Computed values

We ran PBE+rVV10L on Na4Bi3SbSe8 [R-3m] (remark: doubtful: it includes the strain energy of another functional's geometry) and found that its ΔE_mix vs. Fd-3m NaBiSe2 and Fd-3m NaSbSe2 is 0.814 meV per atom.
When Na4BiSb3Se8 [R-3m] is calculated with revPBE+D3(BJ) (remark: doubtful: it includes the strain energy of another functional's geometry), the ΔE_mix vs. Fd-3m NaBiSe2 and Fd-3m NaSbSe2 is 0.738 meV per atom.